Calculated properties

According to RPBE, diffusion of the interstitial N along the coincidence interface of tetragonal MoSi2(110) with β-Si3N4(0001) (matched at 3:1 surface cells, rotated by 29.9°, Si3N4 strained by 3.1% and 2.8%) (remark: the same calculation in r2SCAN missed its lab check; an idealized interface) has an energy of the defect at the boundary minus that of the same defect in bulk MoSi₂ of -3.89 eV.

At the r2SCAN meta-GGA level, diffusion of the interstitial H along the (103)[010] symmetric tilt grain boundary in C11b MoSi2 (remark: not checked against measurements) shows an energy of the defect at the boundary minus that of the same defect in bulk MoSi₂ of 0.05 eV.

At the DFT (PBEsol) level, diffusion of the pair of substitutional As and a vacancy on Si sites along the coincidence interface of tetragonal MoSi2(110) with Si-terminated 3C-SiC(111) (matched at 4:9 surface cells, rotated by 0.1°, SiC strained by -2% and -2.3%) (remark: the same calculation in r2SCAN missed its lab check; an idealized interface) shows an energy of the defect at the boundary minus that of the same defect in bulk MoSi₂ of -0.81 eV.

According to DFT (PBEsol), diffusion of the Si self-interstitial along the coincidence interface of tetragonal MoSi2(110) with N-terminated TiN(111) (matched at 4:9 surface cells, rotated by 0.1°, TiN strained by 0.9% and 0.6%) (remark: the same calculation in r2SCAN missed its lab check; an idealized interface) has an energy of the defect at the boundary minus that of the same defect in bulk MoSi₂ of -5.35 eV.

At the RPBE level, diffusion of the Si vacancy along the coincidence interface of tetragonal MoSi2(110) with Ru(0001) (matched at 7:19 surface cells, rotated by 4.2°, Ru strained by 1.6% and 1.3%) (remark: the same calculation in r2SCAN missed its lab check; an idealized interface) shows an energy of the defect at the boundary minus that of the same defect in bulk MoSi₂ of -0.71 eV.